Relaxed structures from a DFT study of these cases:
- C on Ga's site with added H near the interface of Al2O3 on cation-terminated In0.5Ga0.5As(001)
- C on Ga's site near the interface of Al2O3 on cation-terminated In0.5Ga0.5As(001)

They can include metastable forms and reference structures, such as a clean host or a free molecule. Learned potentials proposed many of the starting structures, and made any amorphous part.

A periodic cell (Al58As48CGa27H2In28O98, charge +3), relaxed in HSE06:
262
Lattice="11.849 0 0 0 11.7451 0 0.4268 0.5867 31.418" pbc="T T T"
In 6.486 5.645 0.023
In 0.478 0.104 0.071
Ga 9.061 3.134 0.08
O 7.873 10.597 0.126
Ga 2.643 3.304 0.232
In 11.396 6.607 0.264
In 6.132 0.041 0.472
Ga 2.903 9.154 0.836
Ga 8.955 9.27 0.844
As 4.387 4.712 1.526
As 7.647 1.793 1.67
As 10.256 4.694 1.657
As 1.684 1.657 1.835
As 1.536 7.451 1.821
As 7.526 7.452 1.76
As 10.553 10.756 1.885
As 4.43 10.594 2.014
In 0.046 3.202 3.117
In 5.929 3.245 3.077
Ga 9.03 0.344 3.224
Ga 8.889 6.05 3.239
Ga 3.103 6.062 3.18
In 5.998 8.935 3.297
In 0.084 9.092 3.31
Ga 3.016 0.322 3.39
As 1.699 4.602 4.643
As 7.645 10.506 4.643
As 4.476 1.77 4.726
As 10.333 1.803 4.729
As 7.53 4.598 4.7
As 10.313 7.542 4.682
As 4.347 7.553 4.751
As 1.692 10.514 4.796
In 6.046 0.216 6.126
In 0.11 6.093 6.104
Ga 8.972 9.032 6.135
In 11.912 0.274 6.165
Ga 3.051 3.179 6.162
Ga 8.931 3.189 6.175
In 5.992 6.097 6.17
Ga 3.032 9.045 6.224
As 10.352 4.634 7.614
As 7.606 7.57 7.645
As 4.424 10.531 7.645
As 10.332 10.506 7.63
As 1.694 1.705 7.663
As 7.603 1.686 7.66
As 4.417 4.623 7.664
As 1.66 7.553 7.659
Ga 3.06 0.231 9.12
Ga 8.979 0.216 9.092
In 6.006 3.147 9.118
In 11.91 3.153 9.094
Ga 3.041 6.081 9.081
Ga 8.998 6.081 9.066
In 5.997 9.046 9.075
In 11.901 9.025 9.09
As 4.426 7.54 10.549
As 4.454 1.673 10.646
As 10.343 1.668 10.621
As 1.669 4.623 10.562
As 7.67 4.589 10.591
As 10.358 7.505 10.594
As 1.632 10.509 10.586
As 7.603 10.491 10.572
Ga 3.007 8.988 11.936
Ga 3.013 3.155 11.999
In 6.078 6.098 11.972
Ga 8.915 8.945 11.954
In 11.942 0.247 12.112
In 6.135 0.255 12.096
Ga 9.071 3.18 12.099
In 11.979 6.066 12.076
As 4.431 4.661 13.397
As 4.399 10.491 13.363
As 1.693 7.596 13.546
As 10.247 10.372 13.466
As 1.67 1.755 13.576
As 10.418 4.606 13.616
As 7.67 7.508 13.578
As 7.617 1.807 13.721
In 5.76 8.799 14.698
Ga 3.031 11.883 14.831
Ga 3.164 6.128 14.864
In 5.908 3.315 15.012
In 11.73 8.829 14.986
Ga 9.03 6.019 15.094
In 11.871 3.087 15.173
C 8.272 0.969 15.359
As 9.127 11.13 15.506
As 2.073 4.414 16.237
As 1.458 10.604 16.189
As 4.648 1.327 16.304
As 4.451 7.55 16.535
As 7.681 4.479 16.556
As 10.487 7.271 16.693
Ga 8.526 2.031 17.157
As 10.914 1.993 17.345
Ga 2.784 9.103 17.519
Ga 3.247 2.728 17.669
Ga 9.077 8.923 17.708
In 6.518 6.453 17.781
H 11.106 3.244 18.171
O 1.534 7.855 18.232
O 7.383 8.295 18.246
In 1.667 5.787 18.268
In 5.877 0.576 18.502
In 1.072 11.847 18.459
O 1.811 2.07 18.711
O 7.796 1.325 18.774
O 4.406 3.378 18.961
O 8.758 10.22 19.03
O 2.792 10.292 18.978
O 3.38 6.027 19.559
O 5.707 10.381 19.595
O 4.197 0.797 19.712
O 11.245 9.246 19.736
Al 7.196 9.394 19.672
O 0.831 4.662 19.813
Al 4.668 4.861 19.825
O 6.078 5.934 19.759
Al 0.921 8.406 19.756
Al 1.24 2.962 20.136
Al 10.188 10.723 20.135
Al 3.981 10.842 20.172
O 11.802 11.635 20.156
Al 8.06 1.495 20.659
Al 4.408 2.32 20.695
O 11.916 7.12 20.677
O 6.328 2.222 20.777
O 11.525 2.526 20.79
O 2.336 8.408 20.853
O 9.62 0.555 21.014
Al 3.159 6.897 21.073
O 7.196 8.299 21.103
O 2.678 3.009 21.163
Al 0.499 5.568 21.287
O 8.623 3.13 21.363
O 4.86 4.061 21.389
Al 6.261 6.769 21.358
Al 10.882 8.448 21.439
O 9.516 9.687 21.449
Al 11.475 0.893 21.694
O 3.227 10.673 21.814
O 7.392 11.939 21.839
Al 10.332 3.315 21.9
Al 6.793 3.699 21.853
O 2.172 5.724 21.998
O 4.627 6.988 21.967
O 4.383 1.227 22.227
O 10.947 4.97 22.176
O 7.004 5.463 22.298
O 1.309 0.993 22.404
O 0.33 9.171 22.45
Al 2.152 9.322 22.417
Al 3.067 4.151 22.515
O 9.816 7.454 22.454
Al 8.409 8.635 22.498
Al 6.062 1.057 22.633
Al 9.004 11.493 22.774
Al 2.919 12.156 22.865
O 10.868 11.484 23.018
O 11.043 2.341 23.201
O 6.617 2.682 23.277
Al 10.266 6.084 23.47
O 1.589 3.821 23.613
O 2.855 8.13 23.566
O 4.177 4.815 23.711
O 8.509 10.002 23.679
Al 1.085 2.112 23.817
O 7.543 7.716 23.782
Al 11.827 10.292 23.821
O 8.88 1.192 23.89
Al 3.779 6.606 23.884
Al 7.31 5.998 24.008
O 1.807 10.376 24.029
O 8.967 5.194 24.206
O 6.25 0.465 24.365
O 2.821 1.363 24.374
O 11.744 6.416 24.396
Al 7.392 1.797 24.576
Al 1.157 5.167 24.758
O 5.254 6.849 24.779
Al 10.321 1.707 24.895
Al 2.395 9.009 25.057
Al 8.146 8.963 25.104
O 12.098 1.478 25.218
O 6.815 4.814 25.206
O 2.611 5.997 25.247
O 11.016 9.589 25.203
Al 5.059 4.719 25.267
O 6.35 9.571 25.402
O 9.446 7.584 25.512
Al 8.556 4.171 25.707
Al 11.39 7.818 25.694
O 10.262 3.396 25.758
Al 3.715 1.52 25.913
Al 5.386 8.2 25.939
Al 6.106 11.258 25.871
O 7.864 2.549 26.026
O 4.641 3.082 25.963
O 1.236 8.35 26.169
O 3.71 8.805 26.174
O 9.743 0.532 26.253
O 1.032 4.346 26.316
O 4.598 11.855 26.519
O 8.598 9.727 26.678
Al 10.279 10.543 26.691
Al 0.745 1.078 26.835
O 4.52 5.396 26.91
Al 2.619 5.137 27.043
O 11.129 6.609 27.025
Al 9.361 6.691 27.04
O 12.088 11.207 27.039
O 2.396 1.52 27.124
Al 11.416 3.692 27.098
O 6.592 7.496 27.081
O 8.72 5.08 27.238
O 6.962 12.092 27.215
Al 8.471 1.323 27.375
Al 2.598 8.139 27.57
Al 4.851 3.7 27.743
O 11.548 2.092 27.859
O 1.912 6.501 27.965
Al 7.639 8.872 28.031
Al 5.604 6.366 28.126
O 3.1 3.84 28.211
O 10.826 9.475 28.186
O 4.18 7.612 28.346
Al 12.099 6.241 28.429
O 6.064 9.732 28.423
Al 5.429 12.149 28.367
O 4.906 2.125 28.46
O 8.747 2.714 28.505
O 6.257 4.654 28.461
O 8.864 7.497 28.457
Al 12.221 10.431 28.59
Al 7.995 4.261 28.717
O 11.75 4.527 28.681
O 1.968 9.561 28.654
Al 3.079 1.978 28.767
O 9.252 12.1 28.822
O 3.722 11.927 29.136
Al 10.615 1.394 29.238
Al 9.995 8.502 29.448
Al 5.192 8.593 29.408
O 8.453 9.546 29.494
O 11.44 7.216 29.667
Al 3.028 10.498 29.746
O 11.78 11.773 29.712
O 6.153 7.13 29.752
Al 8.085 11.198 29.782
O 6.524 12.056 29.841
O 1.704 2.145 29.913
Al 0.624 3.553 30.021
O 8.292 4.766 30.442
O 10.873 2.69 30.549
O 4.169 9.39 30.561
H 4.114 3.246 30.677
O 1.475 4.648 31.081
O 10.427 8.797 31.179
O 2.145 10.783 31.236

A periodic cell (Al58As48CGa27H2In28O98, net moment 1 μB), relaxed in HSE06:
262
Lattice="11.849 0 0 0 11.7451 0 0.4268 0.5867 31.418" pbc="T T T"
In 6.506 5.63 0.033
In 0.495 0.098 0.079
Ga 9.083 3.123 0.081
O 7.888 10.585 0.12
Ga 2.667 3.293 0.24
In 11.419 6.595 0.272
In 6.153 0.037 0.471
Ga 2.922 9.152 0.847
Ga 8.972 9.257 0.841
As 4.41 4.697 1.535
As 7.671 1.782 1.675
As 10.278 4.679 1.66
As 1.707 1.647 1.837
As 1.559 7.444 1.826
As 7.549 7.44 1.764
As 10.575 10.735 1.887
As 4.456 10.586 2.019
In 0.066 3.183 3.138
In 5.954 3.234 3.105
Ga 9.056 0.323 3.241
Ga 3.123 6.048 3.199
Ga 8.912 6.039 3.257
In 6.026 8.925 3.315
In 0.104 9.077 3.337
Ga 3.038 0.31 3.407
As 4.5 1.752 4.74
As 10.36 1.778 4.737
As 1.72 4.584 4.65
As 7.555 4.59 4.715
As 10.336 7.522 4.702
As 7.676 10.486 4.653
As 4.376 7.535 4.755
As 1.716 10.503 4.81
In 0.126 6.06 6.142
In 6.081 0.199 6.155
In 0.085 0.252 6.212
Ga 3.071 3.162 6.192
Ga 8.96 3.167 6.198
In 6.018 6.088 6.212
Ga 3.066 9.029 6.246
Ga 8.995 9.01 6.179
As 10.369 4.6 7.64
As 1.717 1.693 7.687
As 7.636 1.672 7.67
As 4.441 4.601 7.678
As 1.691 7.529 7.652
As 7.632 7.548 7.686
As 4.479 10.498 7.653
As 10.346 10.486 7.66
Ga 3.121 0.213 9.133
Ga 9.017 6.037 9.139
Ga 3.068 6.069 9.11
In 11.921 8.976 9.113
Ga 8.996 0.208 9.153
In 6.049 3.14 9.153
In 11.918 3.121 9.158
In 6.047 9.041 9.155
As 1.705 10.454 10.522
As 4.517 1.65 10.648
As 1.685 4.622 10.572
As 4.467 7.502 10.575
As 10.377 7.481 10.618
As 7.649 10.491 10.641
As 10.367 1.626 10.669
As 7.671 4.55 10.668
Ga 3.069 3.149 11.982
Ga 3.035 8.957 11.957
In 11.971 6.03 12.126
In 6.107 6.104 12.084
Ga 9.045 8.999 12.069
In 11.983 11.833 12.083
In 6.158 0.235 12.201
Ga 9.036 3.08 12.218
As 1.699 1.711 13.426
As 4.409 4.652 13.442
As 4.394 10.442 13.366
As 10.402 4.561 13.646
As 1.682 7.589 13.551
As 7.676 7.567 13.611
As 10.274 10.546 13.588
As 7.656 1.693 13.913
Ga 3.08 11.952 14.76
Ga 3.09 6.098 14.916
In 6.026 9.164 14.898
In 5.896 3.271 15.037
In 11.75 8.928 14.961
In 11.746 2.764 15.061
Ga 8.982 5.999 15.084
As 10.353 0.461 15.694
C 8.442 0.935 15.676
As 1.764 4.434 16.244
As 1.556 10.625 16.182
As 4.495 1.442 16.322
As 7.513 10.963 16.279
As 4.485 7.601 16.428
As 7.625 4.525 16.57
As 10.371 7.417 16.656
Ga 8.615 2.179 17.381
Ga 2.812 9.029 17.509
Ga 8.843 9.241 17.483
Ga 3.1 2.868 17.628
H 10.042 2.629 17.834
In 6.455 6.501 17.77
In 0.583 5.969 17.905
O 1.493 7.86 18.214
O 7.373 8.292 18.274
In 5.989 12.072 18.27
In 1.235 11.76 18.503
O 1.678 2.071 18.63
O 7.766 1.378 18.866
O 4.356 3.362 18.929
O 2.797 10.223 19.029
O 8.761 10.201 19.15
O 3.432 6.064 19.509
O 4.31 0.731 19.63
O 0.713 4.72 19.68
Al 7.226 9.338 19.713
O 5.705 10.253 19.683
Al 4.631 4.872 19.759
O 6.115 5.881 19.767
Al 0.985 8.427 19.761
O 11.338 9.31 19.825
Al 1.171 3.028 20.026
Al 10.2 10.726 20.14
O 11.774 11.725 20.078
Al 4.047 10.809 20.172
Al 4.408 2.3 20.567
Al 8.047 1.504 20.67
O 11.913 7.139 20.65
O 11.51 2.561 20.787
O 6.315 2.24 20.861
O 2.358 8.391 20.891
Al 3.184 6.864 20.988
O 9.635 0.565 21.063
O 2.619 3.017 21.06
Al 0.517 5.574 21.205
O 7.236 8.251 21.154
Al 6.249 6.744 21.338
O 8.616 3.15 21.392
O 4.806 4.067 21.351
Al 10.926 8.473 21.453
O 9.563 9.714 21.516
Al 11.476 0.914 21.659
O 3.243 10.677 21.821
Al 10.331 3.336 21.892
Al 6.77 3.721 21.859
O 2.174 5.71 21.948
O 7.398 11.963 21.871
O 4.618 6.986 21.987
O 4.352 1.271 22.173
O 10.98 4.985 22.156
O 6.992 5.471 22.325
O 1.306 0.992 22.394
Al 3.108 4.139 22.414
Al 2.19 9.311 22.432
O 9.855 7.465 22.476
Al 8.442 8.632 22.52
O 0.367 9.158 22.499
Al 6.046 1.134 22.568
Al 2.928 0.431 22.826
Al 9.024 11.492 22.762
O 10.902 11.511 23.046
O 11.049 2.377 23.211
O 6.604 2.731 23.309
Al 10.309 6.075 23.451
O 1.634 3.812 23.586
O 2.89 8.136 23.595
O 4.189 4.806 23.676
O 8.523 10.014 23.705
Al 1.09 2.124 23.787
Al 3.827 6.606 23.799
O 7.586 7.722 23.833
Al 11.86 10.306 23.832
O 8.888 1.188 23.902
Al 7.338 6.004 24.012
O 1.832 10.375 24.065
O 8.999 5.205 24.212
O 6.219 0.497 24.345
O 2.837 1.351 24.36
O 11.772 6.406 24.407
Al 7.392 1.8 24.554
Al 1.205 5.156 24.718
O 5.271 6.84 24.764
Al 10.341 1.704 24.871
Al 2.421 9.004 25.071
Al 8.175 8.97 25.116
O 12.121 1.494 25.21
Al 5.066 4.736 25.234
O 6.835 4.83 25.22
O 2.651 5.983 25.237
O 11.047 9.592 25.217
O 6.365 9.581 25.414
O 9.484 7.598 25.542
Al 8.569 4.168 25.7
Al 11.417 7.809 25.693
O 10.27 3.387 25.767
Al 6.113 11.278 25.838
Al 3.733 1.524 25.884
Al 5.409 8.193 25.914
O 7.871 2.544 26.017
O 4.649 3.094 25.95
O 1.263 8.343 26.189
O 3.738 8.796 26.196
O 9.775 0.53 26.256
O 1.054 4.344 26.292
O 4.616 11.865 26.522
O 8.62 9.729 26.695
Al 10.306 10.539 26.686
Al 0.77 1.081 26.817
O 4.546 5.404 26.905
Al 2.642 5.139 27.008
O 11.158 6.598 27.034
Al 9.392 6.684 27.046
O 12.119 11.21 27.043
O 2.421 1.52 27.111
Al 11.446 3.688 27.079
O 6.599 7.503 27.085
O 8.737 5.077 27.239
O 6.981 12.086 27.202
Al 8.49 1.323 27.355
Al 2.625 8.13 27.576
Al 4.87 3.705 27.72
O 11.577 2.09 27.855
O 1.942 6.489 27.964
Al 7.661 8.869 28.036
Al 5.618 6.365 28.125
O 3.119 3.842 28.193
O 10.859 9.472 28.19
Al 12.132 6.23 28.429
O 4.195 7.603 28.379
Al 5.453 12.158 28.351
O 4.93 2.133 28.451
O 8.751 2.707 28.498
O 6.273 4.654 28.462
O 8.888 7.491 28.463
O 6.099 9.727 28.459
Al 0.403 10.431 28.588
Al 3.102 1.983 28.749
Al 8.009 4.256 28.711
O 11.78 4.516 28.672
O 1.997 9.56 28.663
O 9.274 12.099 28.82
O 3.75 11.929 29.132
Al 10.644 1.385 29.228
Al 10.025 8.497 29.446
Al 5.219 8.583 29.425
O 8.489 9.544 29.495
O 11.473 7.205 29.669
Al 3.061 10.5 29.75
O 11.804 11.766 29.714
O 6.18 7.12 29.759
Al 8.103 11.194 29.774
O 6.548 12.066 29.833
O 1.731 2.137 29.901
Al 0.651 3.543 30.01
O 8.314 4.755 30.439
O 10.897 2.682 30.54
O 4.195 9.39 30.572
H 4.13 3.239 30.673
O 1.501 4.636 31.072
O 10.452 8.786 31.178
O 2.174 10.786 31.237

A periodic cell (Al58As48Ga28H2In28O98), relaxed in r2SCAN:
262
Lattice="11.849 0 0 0 11.7451 0 0.4268 0.5867 31.418" pbc="T T T"
In 6.553 5.635 0.023
In 0.477 0.12 0.061
Ga 9.117 3.143 0.103
O 7.912 10.616 0.129
Ga 2.682 3.317 0.235
In 11.459 6.612 0.275
In 6.164 0.077 0.459
Ga 9.007 9.292 0.848
Ga 2.929 9.184 0.865
As 4.415 4.744 1.511
As 7.681 1.823 1.664
As 10.289 4.718 1.661
As 7.572 7.477 1.74
As 1.717 1.669 1.821
As 1.582 7.471 1.831
As 10.586 10.788 1.889
As 4.458 10.636 2.005
In 0.091 3.223 3.113
In 5.961 3.285 3.082
Ga 9.065 0.382 3.225
Ga 3.149 6.088 3.185
Ga 8.922 6.086 3.242
In 6.041 8.971 3.28
In 0.123 9.121 3.319
Ga 3.049 0.357 3.394
As 1.737 4.635 4.62
As 7.694 10.542 4.609
As 4.509 1.804 4.715
As 10.358 1.852 4.716
As 7.566 4.642 4.696
As 4.385 7.592 4.728
As 10.342 7.575 4.674
As 1.733 10.551 4.791
In 6.11 0.258 6.109
Ga 3.083 3.221 6.149
In 0.145 6.119 6.104
Ga 9.007 9.081 6.129
In 11.929 0.306 6.161
Ga 8.98 3.251 6.187
In 6.027 6.148 6.182
Ga 3.08 9.081 6.221
As 7.669 1.727 7.63
As 1.708 1.759 7.611
As 4.433 4.668 7.634
As 10.372 4.715 7.632
As 1.7 7.587 7.625
As 7.642 7.642 7.625
As 10.353 10.539 7.62
As 4.509 10.554 7.599
Ga 3.118 0.278 9.01
Ga 9.024 0.268 9.111
In 6.07 3.21 9.074
In 11.936 3.199 9.1
Ga 3.071 6.13 9.079
Ga 9.024 6.202 9.107
In 11.92 9.032 9.084
In 6.059 9.097 9.127
As 1.773 10.49 10.418
As 4.464 1.729 10.494
As 1.679 4.701 10.539
As 7.674 4.696 10.532
As 4.47 7.56 10.54
As 10.381 1.708 10.605
As 7.652 10.574 10.606
As 10.359 7.637 10.673
In 0.278 0.224 11.917
Ga 3.115 3.238 11.902
Ga 3.042 9.003 11.932
In 6.016 0.287 12.036
Ga 8.989 3.224 12.038
In 6.123 6.169 12.046
In 11.939 6.08 12.117
Ga 8.974 9.152 12.144
As 1.832 1.754 13.342
As 4.424 4.709 13.404
As 4.411 10.436 13.352
As 7.463 1.919 13.453
As 1.717 7.58 13.523
As 10.62 10.556 13.515
As 10.361 4.57 13.596
As 7.683 7.605 13.615
Ga 3.144 11.976 14.748
In 11.803 2.741 14.886
Ga 3.04 6.038 14.888
In 5.886 9.013 14.943
In 5.916 3.344 15.012
Ga 8.993 6.025 15.092
In 11.884 8.88 15.054
As 10.623 0.344 15.495
Ga 8.363 1.028 15.522
As 1.728 4.38 16.227
As 1.665 10.627 16.212
As 4.558 1.468 16.299
As 7.321 10.684 16.315
As 4.405 7.456 16.465
As 7.649 4.564 16.585
As 10.374 7.416 16.672
Ga 2.842 8.981 17.526
Ga 8.764 9.156 17.519
Ga 8.66 2.304 17.573
Ga 3.106 2.83 17.612
In 6.438 6.471 17.793
In 0.57 5.932 17.908
H 10.03 2.772 18.183
O 1.478 7.835 18.206
In 6.015 12.017 18.279
O 7.401 8.177 18.421
O 1.674 2.048 18.617
In 1.281 11.715 18.551
O 7.756 1.348 18.949
O 4.346 3.323 18.932
O 2.798 10.143 19.077
O 8.742 10.186 19.161
O 3.412 6.028 19.507
O 4.284 0.685 19.626
O 0.71 4.692 19.681
Al 4.616 4.835 19.763
O 6.101 5.837 19.798
Al 0.977 8.403 19.759
Al 7.227 9.307 19.785
O 11.332 9.295 19.835
O 5.703 10.206 19.756
Al 1.156 2.996 20.021
Al 10.183 10.705 20.15
O 11.763 11.713 20.091
Al 4.051 10.764 20.205
Al 4.384 2.253 20.575
Al 8.027 1.471 20.726
O 11.893 7.113 20.651
O 11.5 2.54 20.801
O 6.285 2.204 20.907
O 2.332 8.343 20.912
Al 3.17 6.825 20.992
O 9.625 0.54 21.1
O 2.599 2.974 21.063
Al 0.504 5.547 21.207
O 7.222 8.223 21.223
O 8.591 3.126 21.434
O 4.778 4.037 21.363
Al 6.234 6.717 21.36
Al 10.915 8.449 21.464
O 9.548 9.688 21.531
Al 11.462 0.895 21.682
O 3.229 10.631 21.844
Al 10.316 3.315 21.905
Al 6.739 3.7 21.89
O 7.379 11.929 21.916
O 2.161 5.673 21.956
O 4.597 6.955 22.003
O 4.322 1.226 22.185
O 10.971 4.961 22.167
O 1.293 0.953 22.414
Al 3.098 4.1 22.421
O 6.967 5.448 22.36
Al 2.174 9.269 22.447
O 9.852 7.444 22.503
O 0.351 9.138 22.521
Al 6.017 1.109 22.595
Al 8.439 8.608 22.56
Al 9.008 11.473 22.8
Al 2.908 12.12 22.858
O 10.883 11.497 23.089
O 11.039 2.349 23.221
O 6.564 2.717 23.349
Al 10.306 6.046 23.466
O 1.627 3.782 23.6
O 2.876 8.108 23.622
O 4.18 4.77 23.691
O 8.526 9.995 23.744
Al 1.09 2.094 23.804
Al 3.82 6.576 23.81
O 8.857 1.185 23.927
O 7.588 7.7 23.876
Al 11.851 10.288 23.858
Al 7.32 5.986 24.042
O 1.829 10.363 24.086
O 8.99 5.182 24.227
O 6.188 0.477 24.369
O 2.83 1.323 24.378
O 11.771 6.38 24.421
Al 7.358 1.788 24.593
Al 1.203 5.128 24.732
O 5.274 6.808 24.767
Al 10.338 1.671 24.87
Al 8.172 8.945 25.149
Al 2.419 8.99 25.095
O 12.117 1.464 25.225
Al 5.064 4.691 25.243
O 11.04 9.566 25.24
O 6.833 4.801 25.252
O 2.65 5.957 25.257
O 6.356 9.553 25.423
O 9.484 7.576 25.572
Al 8.568 4.141 25.707
Al 11.416 7.784 25.709
O 10.263 3.357 25.767
Al 6.092 11.242 25.848
Al 3.726 1.488 25.899
Al 5.406 8.162 25.918
O 4.655 3.053 25.965
O 7.852 2.525 26.066
O 1.26 8.321 26.211
O 3.739 8.767 26.22
O 9.768 0.498 26.254
O 1.055 4.312 26.307
O 4.592 11.818 26.544
O 8.607 9.705 26.731
Al 10.299 10.514 26.708
Al 0.763 1.057 26.837
O 4.555 5.373 26.92
Al 2.644 5.112 27.025
O 11.163 6.566 27.048
O 2.416 1.5 27.13
Al 11.436 3.669 27.084
Al 9.397 6.651 27.069
O 6.598 7.476 27.094
O 12.115 11.183 27.06
O 6.967 12.056 27.202
O 8.757 5.034 27.256
Al 8.484 1.273 27.355
Al 2.617 8.105 27.601
Al 4.884 3.673 27.736
O 11.567 2.073 27.863
O 1.94 6.46 27.986
Al 5.624 6.335 28.139
Al 7.649 8.833 28.063
O 3.128 3.816 28.211
O 10.844 9.451 28.213
Al 12.13 6.207 28.448
O 4.188 7.572 28.407
Al 5.441 12.111 28.359
O 4.938 2.098 28.463
O 8.836 2.656 28.538
O 6.299 4.614 28.476
O 8.886 7.457 28.485
O 6.081 9.714 28.465
Al 12.228 10.425 28.62
Al 8.043 4.212 28.723
O 11.769 4.496 28.683
O 1.977 9.534 28.689
Al 3.105 1.961 28.763
O 9.26 12.037 28.8
Al 10.567 1.421 29.221
O 3.738 11.908 29.153
Al 5.208 8.568 29.443
Al 10.019 8.475 29.47
O 8.461 9.497 29.544
O 11.454 7.182 29.682
O 11.763 11.781 29.718
O 6.2 7.115 29.755
Al 3.041 10.481 29.767
Al 8.1 11.16 29.788
O 6.549 12.039 29.832
O 1.739 2.136 29.917
Al 0.656 3.541 30.019
O 8.35 4.747 30.434
O 10.909 2.682 30.567
O 4.19 9.384 30.591
H 4.147 3.263 30.676
O 1.509 4.658 31.063
O 10.497 8.825 31.184
O 2.152 10.785 31.251
